Simulation summary

amorphous SiO2 surface with 4.1 OH groups per nm², band of the O-H stretch of hydrogen-bonded OH bonded to Si (the higher in wavenumber of 2 such; 2 modes per cell) at the reacting site before the step O-H* + (O)2Hf(C5H5)(NMe2)* → (O)3Hf(C5H5)* + HNMe2 (earlier: HfCp(NMe2)3 binds at O-H and loses NMe2 as HNMe2, then the grafted group loses NMe2 as HNMe2 to another O-H), in-plane cell area of 1.5 nm²
functional: r2SCAN+rVV10
remark: one small patch, and a learned potential made the glass
avg. bond length (stretching bonds): 0.971 angstrom
Cartesian IFC between the bonded atoms in the bond direction: 45.0 eV/Å²
dHB(H···O): 1.98 angstrom

AlN(10-10) surface with each top-layer Al capped by one NH2 and each top-layer N by one H, band of the N-C stretch of CH3 bonded to N (mixed with the C-C stretch of CH3 bonded to C; the 3rd highest in wavenumber of 3 such; 2 modes per cell) at the reacting site after the step N-H* + Hf(NEtMe)4 → N-Hf(NEtMe)3* + HNEtMe, in-plane cell area of 0.9 nm²
functional: GGA-PBEsol
remark: the product may have lower forms
avg. bond length (stretching bonds): 1.454 angstrom